[r2SCAN+rVV10] clean AlN(11-20), reaction CBr4(g) → CBr3* + Br* (dissociative adsorption; CBr3 goes to the N atom and Br to the Al atom) at two bonded surface atoms (bare Al and bare N), 1.07 nm² cell: ΔZPE of adsorption prior to reaction = 0.01 eV, ZPE correction to ΔEr, separated reactants → product = 0.00 eV
[r2SCAN+rVV10] initially bare α-Al2O3(1-102), after replacing 0.8 O per nm² by 2 Br each, 1.22 nm² cell: ⟨q_Bader⟩, added Br, CN_Al = 1 = -0.82 e, r(Br-Al), average bond length for added Br atoms bonded to 1 Al = 2.329 Å
[r2SCAN on r2SCAN+rVV10 geometries] hydroxylated wurtzite ZnO(0001) with a bridging OH density of 5.6 × 10¹⁴ cm⁻², surface Zn atom (bonded to 3 O, and to N of the adsorbate; 1.0 Å below the adsorbate-free surface's top heavy atom) beside the adsorbed product of the step O-H* + Ta(NMe2)5 → O-Ta(NMe2)4* + HNMe2, adsorbed at a surface density of 0.92 × 10¹⁴ per cm² (remark: the slab has an unscreened polarization field; the product may have lower forms): Bader atomic charge q(Zn) in the electronic ground state = 1.26 e, net Bader charge of the core-ionized zinc atom, core-hole charge included = 1.82 e
[RPBE//r2SCAN+rVV10] Si0.5Ge0.5(100)-(2×1), with one F on each dimer atom, etch step F2(g) → F (on a further Ge) + F (on the site's neighbour Si and a further Ge), with the surface's Si-Ge parted (the first reaction of F2 near the Si-Si back bond of (*Si)2SiF2; once the site has reacted with 1 F2), near the site: one Si that starts bonded to Si at 2.33, Ge at 2.39, Ge at 2.39 and Ge at 2.40 Å, 1.22 nm² cell (remark: not checked against measurements; one random arrangement of the alloy): binding energy of the reactant to the surface (negative if bound) = 0.22 eV, reaction energy from separated reactants to product = -4.06 eV